Calculated properties

DFT (r2SCAN) gives the (11-20) CsEuS2 surface [R-3m, no. 166] (4.1 Å thick layer) a magnetic moment per atom of 1.5 Bohr magnetons per atom.
DFT (r2SCAN) gives ordered Sc2Mo0.5W0.5O6 [Amm2, no. 38] a mean atomic volume of 12 Å³/atom.
DFT (r2SCAN) gives the (010) ordered Sn0.25Si0.25Ge0.5 surface [Pmc21, no. 26] (H-terminated 21.3 Å slab) a nucleus-to-nucleus film thickness excluding hydrogen atoms of 18.85 Å and a smallest separation between two non-hydrogen atoms of 2.394 Å.
DFT-PBEsol gives the (100) Pr2NBi surface [P4/nmm, no. 129] (4.6 Å thick layer) a surface energy of 0.9 J m⁻².
r2SCAN+rVV10 gives a neutral Pb vacancy (site 2 of 4) in Pb4S3Se [Cmmm] (32-atom cell, from the pure elements) (remark: doubtful: it includes the strain energy of another functional's geometry) an E_form of 2.9 eV.
DFT (r2SCAN) predicts that LaAgSb [P63/mmc, no. 194] has an a of 4.717 Å and a cell parameter along the c axis of 17.04 Å.
DFT (r2SCAN) gives ordered Cd0.4Hg0.6Te [Imm2, no. 44] a mean atomic volume of 35 Å³/atom.
SCAN+rVV10 gives the (110) surface of MgSc3In2 [P4/mmm] (5.0 Å film) (remark: doubtful: it includes the strain energy of another functional's geometry) a surface energy of 1.3 J m⁻².
PET-MAD-S 1.6 (machine-learned potential) predicts that the (010) MoPd5 surface [Cmmm, no. 65] (11.6 Å thick layer) has a surface energy of 1.5 J m⁻².
r2SCAN+D3(BJ) gives ordered FeS0.5Te0.125Se0.375 [I4mm, no. 107] a volumetric mass density of 5.607 g/cm3, a mean NN distance of 2.181 Å, an a of 7.241 Å, a cell parameter along the c axis of 10.62 Å, an average bond length from Se to its 4 closest atoms of 2.288 Å and an average bond length from Te to its 4 closest atoms of 2.453 Å.
vdW-DF3-opt1 predicts that CsIBr2 [R-3m, no. 166] has a min. optical phonon freq. at Γ (imag. as negative) of 49.19 cm⁻¹.
DFT-PBEsol predicts that substitutional Bi on the Se site (site 2 of 3) in Cd6S2Se3Te [Cm, no. 8] (1 of 9 replaced) (remark: doubtful: it includes the strain energy of another functional's geometry) has a substitution energy E_sub of 2.5 eV.
BEEF-vdW gives the (110) CaBi surface [P4/mmm, no. 123] (7.9 Å thick layer) a surface energy of 0.5 J m⁻².
r2SCAN+SOC gives a neutral interstitial N atom in La8SiSb5 [I-4, no. 82] (calculated in a cell of 28 atoms) an average DOS within approximately ±0.4 eV of the Fermi level of 0.765 states/eV per atom.
DFT (r2SCAN) predicts that ordered Pb2CdTe1.5Se1.5 [C2, no. 5] (remark: doubtful: the cell and its end members may not have kept one structure) has a formation energy referenced to the Immm phases of Pb2CdSe3 and Pb2CdTe3 of 13.22 meV/atom.
DFT-PBEsol gives a neutral Mg monovacancy (12-fold site) in Mg8LaZn4 [I4/mmm, no. 139] (52-atom supercell, referenced to the pure elements) (remark: doubtful) an E_form of 1.3 eV.
DFT (r2SCAN) gives a neutral In monovacancy (site 2 of 4) in In4N3As [P3m1, no. 156] (calculated in a cell of 32 atoms) a calculated occupied-unoccupied gap of 0.000 eV.
optB88-vdW predicts that the (100) AgInSe2 surface [Pna21, no. 33] (14.6 Å thick layer) has an electron affinity of 5.0 eV.
DD-r2SCANH gives a neutral I-on-Ge antisite in RbGeBr2I [P21/m, no. 11] (calculated in a cell of 30 atoms) a calculated occupied-unoccupied gap of 2.111 eV, a net magnetic moment of the simulation cell (spin only) of 1 μ_B and a maximum local spin moment of 0.188 μ_B.
DFT (r2SCAN) predicts that a neutral K monovacancy in KAsS3 [P21, no. 4] (calculated in a cell of 30 atoms) has a mean radial displacement of the defect's first coordination shell (positive outward) of 0.021 Å and a largest displacement of a host atom of 0.210 Å.
DFT-PBEsol predicts that a neutral N interstitial in Nb2V2CN3 [P3m1] (32-atom cell) has an average DOS within approximately ±0.4 eV of the Fermi level of 0.385 states/eV per atom.
DFT-PBEsol gives substitutional Pb on the Si site in YRe4Si2 [P42/mnm, no. 136] (1 of 8 replaced) a substitution energy E_sub of 4.0 eV.
DFT (r2SCAN) gives the (110) Y3Cu4Zn2 surface [C2/m, no. 12] (15.5 Å thick layer) an average DOS within approximately ±0.2 eV of the Fermi level of 0.747 states/eV per atom.
DFT (r2SCAN) gives substitutional Cd on the Al site (site 1 of 3) in TiRu6Al5 [C2/m, no. 12] (1 of 15 replaced) a substitution energy E_sub of 3.1 eV.
PET-MAD-S 1.6 (machine-learned potential) predicts that a neutral Ba monovacancy in LiBa2PtO6 [Fm-3m, no. 225] (40-atom supercell, referenced to the pure elements) has an E_form of 9.9 eV.
DFT-PBEsol predicts that the (110) Cs3BAs2 surface [C2/c, no. 15] (6.7 Å thick layer) has an ionization potential (IP) of 2.4 eV.
r2SCAN+SOC predicts that Mg6Pt5Au [P2/m, no. 10] has an average DOS within approximately ±0.4 eV of the Fermi level of 0.227 states/eV per atom.
DFT (r2SCAN) gives a neutral Ge-on-Cd antisite in chalcopyrite CdGeAs2 [I-42d] (32-atom cell) a mean radial displacement of the defect's first coordination shell (positive outward) of -0.106 Å and a largest displacement of a host atom of 0.110 Å.
DFT (r2SCAN) gives the (10-10) surface of Pd2Te3 [P-3m1] (10.6 Å film) a surface energy of 0.4 J m⁻².
DFT (LDA) predicts that Zn6S3Se2Te [C222, no. 21] has a calculated largest spacing between adjacent energy levels near the Fermi level of 1.209 eV and a calculated occupied-unoccupied gap of 1.209 eV.
DFT-PBEsol predicts that La4O [Pm-3m] has a K_0 of 51 GPa.
r2SCAN+SOC predicts that a neutral Au interstitial in PdAu3Al [C2/m] (30-atom cell) has an average DOS within approximately ±0.4 eV of the Fermi level of 0.293 states/eV per atom.